First-principles data

| compound | space group | case | functional | result |
|---|---|---|---|---|
| TaWTe4 | P-6m2, no. 187 | substitutional As on the Te site (As_{Te}) (next to 3 W), on 1 of 16 sublattice sites | rev-vdW-DF2 | unit-cell edge length a 3.599 Å; cell length c 13.75 Å; ⟨d⟩ from the doped site to its 3 NNs 2.562 Å; change in average atomic volume -1.884 % |
| Pt7Au | Fm-3m | - | r²SCAN | density of states within about 0.4 eV of the Fermi energy 1.193 states/eV per atom |
| CoCu2 | P-3m1 | (0001) surface, 12.7 Å film | GGA-PBE | magnetic moment per atom 0.53 μB/atom |
| In2TeSe | P3m1, no. 156 | two-dimensional structure, 1-layer | HSE06@PBE | calculated bandgap energy 1.79 eV |
| Ga3AlP3As | Cm, no. 8 | - | HSE06@PBE | calculated bandgap energy 1.97 eV |
| HfZrTiN3 | Imm2, no. 44 | - | SevenNet-l3i5 (machine-learned potential) | modulus of rigidity (Hill average) 126.8 GPa; VRH Young's modulus 325.6 GPa; VRH Poisson's ratio 0.283; longitudinal sound velocity vl (polycrystalline) 6.892 km s⁻¹; polycrystalline transverse sound velocity 3.788 km s⁻¹; θD^el 560.9 K |
| ZrMoTe8 | P422 | (100) surface, 19.4 Å film | GGA-PBEsol | electron work function 4.88 eV |
| BiTaSe4 | P-6m2, no. 187 | substitutional Mg on the Bi site (Mg_{Bi}), (0001)-oriented, in-plane biaxial strain of -1.5%, 1 of 4 sites doped | PBE+D3(BJ) | substitution energy E_sub -1.61 eV |